Simulation summary

When a defect pair of a N-on-O substitution and a La-on-Hf substitution (N<sub>O</sub>–La<sub>Hf</sub>) in ferroelectric orthorhombic HfO<sub>2</sub> (charge +2, at a 3-fold site of O, C1 symmetry, local vibrational mode: the only one, mainly a stretch of O-N) is calculated with RPBE at r²SCAN's lattice (remark: its lab check passed, but had no case like this), the harmonic vibrational wavenumber is 907 cm⁻¹.
We ran r²SCAN on a defect pair of a C antisite on the Si site and a C antisite on the Si site (C<sub>Si</sub>–C<sub>Si</sub>) in 3C-SiC (3C polytype, charge +2, Cs symmetry, local vibrational mode: the highest of 6, mainly a stretch of C-C) (remark: the structure may be metastable in r2SCAN) and found that its harmonic vibrational wavenumber is 1112 cm⁻¹, its ω<sub>harm</sub> (both defect ¹²C → ¹³C) is 1089 cm⁻¹ and its harmonic vibrational frequency with carbon-13 substituted for carbon-12 at a neighboring site 1.48 Å from the defect's carbon atom is 1094 cm⁻¹.